Simulation summary

a β-PbO$_2$(110) slab in P4$_2$/mnm, No. 136 (film thickness 14.1 Å) was studied in HSEsol, where its electron affinity equals 7.84 eV.
Within r2SCAN+SOC, a neutral phosphorus monovacancy in BaPtP$_2$ in P2/m, No. 10 (32-atom cell, μ$_i$ = μ$_i$(pure element)) (remark: doubtful: it includes the strain energy of another functional's geometry) is found to have an energy of formation of 2.22 eV.
A neutral Se-on-Te antisite (site 6 of 6) in Sn3Ge4SeTe6 in Cm (42-atom cell) was studied in HLE17, where its calculated max. energy gap near E$_F$ equals 0.544 eV and its calculated energy of the lowest unoccupied state relative to the highest occupied state equals 0.544 eV.
In$_3$GaAl$_2$N$_4$P$_2$ in C2, No. 5 was studied in HSE06, where its D(E) averaged from about 0.4 eV below to about 0.4 eV above E$_F$ equals 0.046 states/eV per atom.
Within HSE06, a SrPdIn$_4$(100) slab in P2$_1$/m, No. 11 (film thickness 4.4 Å) is found to have a calculated E$_{gap}$ of 0.00 eV.
Ta substituting for Cr in Cr2AlC MAX phase in P63/mmc (1 in 16) was studied in TM (remark: doubtful: it includes the strain energy of another functional's geometry), where its energy of substitution equals -0.23 eV.
Within PBEsol+DMFT, bismuth replacing silicon (next to 2 Co, 2 Ni and 1 Si) in Hf$_2$CoNi$_3$Si$_4$ in P$\bar{4}$m2, No. 115 (12.5% Bi-doped) is found to have a largest local d moment surviving at long times in the paramagnet of 0.352 Bohr magnetons and a largest instantaneous d-electron local moment of 1.372 Bohr magnetons.
an IrCu(100) slab in C2/m, No. 12 (film thickness 10.7 Å) was studied in PBEsol, where its calculated E$_{gap}$ equals 0.00 eV.
Within HSE06, a (10-10) film of Y2RhGa3 (about 14 Å thick (on the ordered crystal's own axes)) is found to have a WF of 3.12 eV.
Within r2SCAN, a Sc$_2$NiIn(110) slab in P4/mmm, No. 123 (film thickness 4.5 Å) is found to have a mean NN distance of 2.597 Å, a z$_{max}$ − z$_{min}$ of the slab's atomic positions of 2.339 Å and a minimum atomic pair distance r$_{min}$ of 2.432 Å.
Within SCAN, strontium replacing sodium in NaBC in P6$_3$/mmc, No. 194 (12.5% Sr-doped) (remark: doubtful: the moment doesn't fit the electron count, so bands are partly filled on this k-mesh) is found to have a total spin moment per cell of 0.870 Bohr magnetons and a maximum local spin moment of 0.102 Bohr magnetons.
Within PBEsol, CoPt$_3$ in P4/mmm, No. 123 is found to have a ΔH$_f$ of -0.06 eV per atom.
TiHf2NbO8 in P1 was studied in OFR2, where its D(E) averaged from about 0.4 eV below to about 0.4 eV above E$_F$ equals 0.309 states/eV per atom, its spin polarisation of the electronic states near the Fermi level equals 61.53 % and its maximum local spin moment equals 0.480 Bohr magnetons.
Within PBEsol, neutral interstitial strontium in Sr$_3$Ga$_3$Al$_2$ in P2$_1$/m, No. 11 (32-atom cell, μ$_i$ = μ$_i$(pure element)) is found to have an energy of formation of 2.40 eV.
an Au$_2$InSn(11$\bar{2}$0) slab in R3m, No. 160 (film thickness 5.9 Å) was studied in HSE06 (remark: doubtful), where its D(E) averaged from about 0.2 eV below to about 0.2 eV above E$_F$ equals 0.318 states/eV per atom.
a L12 Pt$_3$Ag(311) slab (film thickness 4.8 Å) was studied in EAM (force field), where its surface energy σ equals 1.92 J/m2.